Computed values

the reaction CH3N(CH3)CH2CN(CH3)CH3* → CH3N(CH3)CH2C* + N(CH3)2* on Al/Ni-terminated NiAl(110) by RPBE//rev-vdW-DF2 (remark: not checked against measurements) -> Δ_rE for separately adsorbed species -0.40 eV
2D Ga₂Se₃ monolayer of the α-In₂Se₃ structure type, lowest form kept from a search in a 2×2 cell, on the polar form's lattice, space group P1 by r2SCAN+rVV10 (remark: not checked against measurements; only roughly relaxed, and may have returned to the polar or another known form) -> energy relative to the polar phase 27.00 meV per 5-atom cell, magnitude of the electrostatic potential step across it 0.480 V, separation of the two outermost atomic planes 6.98 angstrom
c-elemental silicon, osmium interstitial, charge +2, atom: Si with 4 Si at 2.34 to 2.40 Å and 1 Os at 2.44 Å, 2.4 Å from the defect by HSE06 ΔSCF on r2SCAN geometries (remark: such values missed their lab check; one k-point can split like atoms by about 0.3 eV; the frozen core may make Si's shifts 10 to 20% too large; less sure, as charge may have moved towards the hole) -> Si 2p core-level binding energy shift from the defect-free crystal 1.11 eV
bare α-Al2O3(0001), reaction AlCl3(NH3)* + NH3(g) → AlCl3(NH3)2* at a top Al atom (originally bonded to 3 O), 1.37 nm² cell by rev-vdW-DF2//r2SCAN+rVV10 (remark: not checked against measurements; a state may be metastable) -> energy of reaction for ligand uptake -1.25 eV
one H2 molecule on free-standing graphene with a divacancy by r2SCAN+rVV10 (remark: r2SCAN+rVV10 missed its lab check on the few such cases measured; the molecule can also react with the sheet) -> permeation TS energy (gas-phase reference) 4.33 eV, E(physisorbed system) − E(clean surface) − E(free adsorbate) -0.051 eV, permeation barrier from the physisorbed state 4.38 eV
Rh (metallic rhodium) (Fm3̄m), tensile loading in the [110] direction, uniaxial stress state by r2SCAN meta-GGA -> min. phonon freq. (7.5% tensile strain, small-supercell q-points, excl. Γ acoustic modes, imaginary if < 0) 1.62 THz
ZrO₂ in the tetragonal P42/nmc phase with 6.25% yttrium and 6.25% tantalum substitution on the cation sublattice, σ = 0, single SQS configuration, Zr₂₈Y₂Ta₂O₆₄ by DFT-LDA (remark: not checked against measurements) -> calculated band-gap energy (counting any defect levels) 3.80 eV
transition state for the gas-phase protolysis reaction BBr₃ + N₂H₄ → BBr₂NHNH₂ + HBr, S = 0 pathway by ωB97X-D3(BJ) -> breaking B–Br bond length 2.97 angstrom, breaking-bond B-Br MBO 0.26, breaking H–N bond length 1.16 angstrom, breaking-bond H-N MBO 0.58, B-N distance (forming bond) 1.51 angstrom, B–N Mayer bond order (forming bond) 1.13
non-crystalline In–Ga–Zn oxide with [In]:[Ga]:[Zn] = 1:3:2, Ga atom (bonded to 5 O; 3.70 Å from the defect) at an O vacancy holding two H (charge 0; as two H on metals; the missing O was bonded to 1 Ga and 3 Zn; nearest metals Ga at 1.8 Å, Zn at 2.0 Å, Zn at 2.2 Å, Zn at 2.2 Å and Ga at 3.0 Å) by LAK on r2SCAN geometries (remark: such values missed their lab check; a learned potential made the glass) -> ⁷¹Ga C_Q 31.1 MHz
quartz (silicon(IV) oxide) (P3₂21), complex formed by a fluorine interstitial and a hydrogen interstitial, charge +1, spin 1/2, about C1 symmetry, nucleus: O with 2 Si at 1.60 to 1.63 Å, 2.45 Å from the atom with the most spin by DD-PBE0 on HSE06 geometries (remark: HSE06, which gave the structure, may spread the hole too far) -> a_iso(¹⁷O) -1.77 MHz, A_dip(¹⁷O) (A∥ = A_iso + 2A_dip) -9.13 MHz, ¹⁷O quadrupolar coupling constant C_Q -5.20 MHz, local spin population from Voronoi analysis 0.045 electrons
the gas-phase dissociative ionization e⁻ + ZnMe(NHtBu) → ZnMe + NHtBu⁺ (rearranged) + 2 e⁻ by B2GP-PLYP-D3(BJ)//ωB97X-D3(BJ) (remark: not checked against measurements) -> thermochemical onset at 0 K 8.30 eV
a free-standing (001) film of 6 cation layers cut from polar orthorhombic (Pca21) Hf0.5Zr0.5O2, polar axis c, Hf and Zr in alternate planes, with 1 H2O taken up on each face and 1 × (H⁺ taken off on the positive face and H⁺ added on the negative face) per 26 Å² cell by r2SCAN+rVV10 (remark: not checked against measurements; rough, as the bare film leaves this phase) -> energy change per cell on H₂O uptake, relative to the bare film (negative if favourable) -3.466 eV
gas-phase bond fission of CF₂ClI yielding CF₂I + Cl by PBE0-D3(BJ)//ωB97X-D3(BJ) (remark: not checked against measurements) -> D_0 3.29 eV
porous organosilica glass (SiCOH) with Me/Si = 2/3 (simulation cell: Si₂₇C₁₈O₄₅H₅₄), one Ne atom, deepest energy well in a single cell, centered 3 Å from the closest atom of the undisturbed matrix, with a closest contact of 2.99 Å between Ne and H by r2SCAN+rVV10 (remark: not checked against measurements; the glass is a bond-switching model) -> solution energy E_sol (gas-phase reference, negative = bound) -0.11 eV, solution-energy zero-point correction ΔE_ZPE 0.01 eV
unsupported (001) nanosheet comprising 6 cationic layers of orthorhombic Pca21-HfO₂, uncapped clean surfaces, c-axis polar, sides named for the polarization inherited from the bulk on cutting by r2SCAN on r2SCAN+rVV10 geometries (remark: not checked against measurements) -> total energy of the corresponding bulk phase relative to the bulk m-phase (P21/c) 61.7 meV per cation
Si–O bond cleavage in Si(OH)F₂-OSiH₃ (a cluster model of SiO₂) by F⁻ in aqueous solution, with 2 extra explicit water molecules and 1 M etchant, via an associative route by ωB97M-V/SMD//B3LYP-D4 (remark: this method missed its lab check) -> gas-phase electronic component of the free-energy barrier at 25 °C 121.3 kJ mol⁻¹, solvation part of ΔG_act (continuum model, T = 25 °C) -45.6 kJ mol⁻¹, ΔZPE‡ at 25 °C -11.1 kJ mol⁻¹, thermal enthalpy term ΔH‡_therm of the Gibbs energy of activation at 25 °C -6.5 kJ mol⁻¹, entropic component of the activation free energy (−TΔS, 25 °C) 16.0 kJ mol⁻¹
bilayer of α-In2Se3-type Ga2S3 (fourfold side down) in AbBcA CaAbC stacking, stacking listed bottom to top, anions in uppercase by HSE06 on r2SCAN+rVV10 geometries (remark: not checked against measurements) -> calculated band-gap energy 1.09 eV
Ge–H bond cleavage in GeH₃-H by OH⁻ in aqueous solution, with 3 extra explicit water molecules and 1 M etchant, via an associative route by ωB97M-V/SMD//B3LYP-D4 (remark: this method missed its lab check) -> complexation free energy at 25 °C (reactant complex minus separated reactants) 29.6 kJ mol⁻¹, ΔG(INT1, adduct) at 25 °C relative to separated reactants 102.5 kJ mol⁻¹, Gibbs free energy of the second intermediate (bond cleaved, new group on the central atom) relative to the separated reactants at 25 °C 109.5 kJ mol⁻¹, G(TS3, H transfer) − G(isolated reactants) at 25 °C 112.4 kJ mol⁻¹, free energy of the product complex with respect to the isolated reactants at 25 °C 16.5 kJ mol⁻¹
hydroxylated wurtzite ZnO(0001) (5.6 bridging OH/nm²), Si atom (in C3H9Si; bonded to 3 C, and to O of the surface) of the adsorbed product of the step O-H* + SiMe3(NMe2) → O-SiMe3* + HNMe2, adsorbed at a surface density of 0.92 × 10¹⁴ per cm² by r2SCAN ΔSCF on r2SCAN+rVV10 geometries (remark: its lab check passed, but had no case like this; the slab has an unscreened polarization field; the slab's own field lowers the top's lines by roughly 0.2 eV against the substrate's; the product may have lower forms) -> Si 2p3/2 BE (vs. E_vac of the adsorbate-free surface, one-point calibration to experiment) 104.18 eV
SiH₃SiH₂ surface species on the silicon termination of C54-TiSi₂(111) with N(CH₃)₂ preadsorbed at an areal density of 3.7 nm⁻², surface cell area 1.36 nm² by r2SCAN+rVV10//rev-vdW-DF2 (remark: the same calculation in rev-vdW-DF2 missed its lab check on clean surfaces) -> formation energy ΔE_f with respect to gaseous SiH₄ and H₂ -0.14 eV, change in E_ads with respect to the pristine surface (positive = less strongly bound) 0.39 eV
gas-phase electron-impact dissociative ionization e + TeO₂Br → TeO₂⁺ + Br + 2e by CCSD(T)//ωB97X-D3(BJ) (remark: not checked against measurements; spin-contaminated) -> thermochemical onset at 0 K 11.48 eV
Al at the Σ7 (321)[-111] symmetric tilt grain boundary in fcc Cu, substituting for Cu, 4.18 solute atoms per nm² by LAK + Landauer transport (remark: the same calculation in r2SCAN missed its lab check on pure metals' clean boundaries; may not be converged) -> additional specific resistance due to the solute 0.060 fΩ m², specific resistance 0.222 fΩ m², average reflection probability R 20.2 %, Landauer conductance per unit cross-sectional area 0.9111 ×10¹⁵ S/m²
the gas-phase reaction cyclo[C(CHCH3)CHCHCHCH] → cyclo[C(CHCH2)CHCHCHCH] + H by r2SCAN-D4//PBE0-D3(BJ) -> ΔH_r(T = 298 K) 314.2 kJ mol⁻¹
B–F bond cleavage in [B(OH)₃–F]⁻ via acid hydrolysis with aqueous H₃O⁺, dissociative mechanism, 3 additional explicit waters, etchant concentration 1 mol/L by r2SCAN-D4/SMD//B3LYP-D4 (remark: this method missed its lab check) -> complexation free energy at 25 °C (reactant complex minus separated reactants) -20.7 kJ mol⁻¹, Gibbs energy of the first transition state relative to the separated reactants (B-F breaks and H transfer, 25 °C) 16.9 kJ/mol, free energy of the bond-cleaved intermediate (no replacement group bound) with respect to the isolated reactants at 25 °C -20.2 kJ mol⁻¹, free energy of the B–O bond-forming/H-transfer transition state TS2 at 25 °C relative to the reactants at infinite separation 13.6 kJ mol⁻¹, free energy of the product complex with respect to the isolated reactants at 25 °C 3.6 kJ mol⁻¹
CO⁺ + RuF₂(CO) + 2e⁻ fragmentation channel of gas-phase RuF₂(CO)₂ under electron impact by PBE0-D3(BJ)//ωB97X-D3(BJ) (remark: not checked against measurements; a ground state's spin is unsure) -> thermochemical onset at 0 K 15.37 eV
periclase (magnesium monoxide), substitutional gold on the magnesium site, defects of charge -1 at 1 × 10²⁰ cm⁻³, no scattering by free electrons or holes by PBEsol (partly with r2SCAN force constants) + T-matrix and Boltzmann transport (remark: the same calculation in r2SCAN missed its lab check on dopants that give free carriers; the defect's scattering is probably a little low; may not be converged in the phonon mesh) -> phonon heat conductivity at a temperature of 200 K 48.5 W m-1 K-1, phonon heat conductivity at a temperature of 400 K 28.9 W m-1 K-1, phonon heat conductivity at a temperature of 600 K 19.7 W m-1 K-1
the 180° domain wall on (100) in tetragonal PbTi0.750Zr0.250O3, one random arrangement of 180 sites by r2SCAN+rVV10 (remark: not checked against measurements) -> DW energy 166 mJ/m², mean energy barrier for one-step propagation of a planar domain wall 62 mJ/m²
V_O defect in the interface region of a-SiO₂ on a-InGaZnO₄, 0.8 Å into the amorphous InGaZnO4 from interface 1, total charge +1, reaction: H in the O vacancy → the vacancy + H on a nearby anion by HISS + transition-state theory with a kT/h prefactor (remark: one path at one site in one model; not checked against measurements) -> common logarithm of the forward rate coefficient in s⁻¹, with zero-point correction, at 125 °C -16.5, common logarithm of the forward rate coefficient in s⁻¹, with zero-point correction, at 400 °C -4.3
neutral Sc atom interacting with a neutral Tc atom in vacuum, lowest state identified, spin-unrestricted SCF by scalar-relativistic LDA (remark: unlike r2SCAN's) -> N_α − N_β at R = 0.4 Å 2, N_α − N_β at R = 1.6 Å 0.00
gas-phase dipolar dissociation e⁻ + GeI → Ge⁺ + I⁻ + e⁻ by ωB97M-V//ωB97X-D3(BJ) (remark: not checked against measurements) -> thermochemical onset at 0 K 7.51 eV
the aqueous cleavage of the Ga-O bond of Ga(OH)2(H2O)-OSi(OH)3 (a cluster model of a silicate of Ga) by acid hydrolysis with H3O⁺, 3 further explicit waters, etchant at 1 mol/L, hydrolysis by ωB97M-V/SMD//B3LYP-D4 (remark: this method missed its lab check; the change with temperature is unreliable; the metal has fewer neighbors than in many solids, so may react far more easily than its film; the metal may hold too few waters; ωB97M-V's barriers on metals are below measured ones; forms with a further bridge, which can be much lower, were left out) -> Gibbs free energy barrier at 80 °C (largest rise from the reactants or any preceding minimum) 35.4 kJ mol⁻¹, base-10 logarithm of the per-bond Eyring rate in s⁻¹ at 80 °C and an etchant concentration of 1 mol L⁻¹ 7.6, Gibbs free energy barrier at 160 °C (largest rise from the reactants or any preceding minimum) 54.5 kJ mol⁻¹, base-10 logarithm of the per-bond Eyring rate in s⁻¹ at 160 °C and an etchant concentration of 1 mol L⁻¹ 6.4
Al₆Re (Cmcm), aluminum-on-rhenium antisite defect by r2SCAN + dilute-defect thermodynamics with r2SCAN vibrations (remark: not checked against measurements) -> log₁₀ of the thermal-equilibrium defect concentration per lattice site at 400 °C at exact stoichiometry -10.9, log10 of the equilibrium defect concentration per lattice site at 400 °C with 0.2 at.% excess Al -2.7, log10 of the equilibrium defect concentration per lattice site at 400 °C with 0.2 at.% excess Re -20.6